Calculated properties

Cu3TiTa3O11 (space group R-3c) by r2SCAN+U -> volume 11.4 Å³/atom